- Zn2Cl3Br (Pmm2), Cd substituting for Zn (next to 2 Br and 2 Cl), 1 in 8: HSE06+D3(BJ) (remark: doubtful: it includes the strain energy of another functional's geometry) substitution energy E_sub 0.34 eV
- SrZn₂O₃ (Immm, No. 71), substitutional mercury on the zinc site, site fraction 1/18: SevenNet-l3i5+D3(BJ) (machine-learned potential) substitution energy E_sub 3.07 eV
- Rb₂KAg₃Sb₂ (R3̄m, No. 166), substitutional sodium on the potassium site, site fraction 1/4: r²SCAN substitution energy E_sub 0.74 eV
- CoSn₂ (I4/mcm, No. 140), substitutional tantalum on the cobalt site, site fraction 1/8: HSE substitution energy E_sub 0.10 eV
- FeSi-type CoSi, substitutional molybdenum on the cobalt site, site fraction 1/16: r²SCAN substitution energy E_sub 1.80 eV
- Ta₃NbMo₄ (P4/mmm, No. 123), substitutional zirconium on the tantalum site (site 3 of 3), site fraction 1/12: DFT-LDA (remark: doubtful: it includes the strain energy of another functional's geometry) substitution energy E_sub 0.51 eV
- Si₂GeSn (R3m, No. 160), substitutional antimony on the tin site (site 1 of 2), site fraction 1/8: PET-MAD-S 1.6 (machine-learned potential) substitution energy E_sub 0.27 eV
- PuRuB4 (Cmmm), Sc substituting for Pu, 1 in 4: PET-OMat-S (machine-learned potential) (remark: not the ground state) substitution energy E_sub -0.11 eV
- Ba₂Au₂Al₆Si₃ (I4mm, No. 107), substitutional cadmium on the aluminum site (next to 1 Al and 4 Au), site fraction 1/12: GGA-PBEsol substitution energy E_sub 0.58 eV
- Ir₂RhGa₄ (I4/mmm, No. 139), substitutional silver on the rhodium site, site fraction 1/4: BEEF-vdW (remark: doubtful: it includes the strain energy of another functional's geometry) substitution energy E_sub 1.91 eV
- SC16 GaAs, substitutional nitrogen on the arsenic site, site fraction 1/16: PET-OMat-S (machine-learned potential) substitution energy E_sub 0.99 eV
- Ca₄Cu₃Al (Pmm2, No. 25), substitutional platinum on the copper site (site 1 of 3), site fraction 1/12: PET-OMAD-S (machine-learned potential) substitution energy E_sub -1.80 eV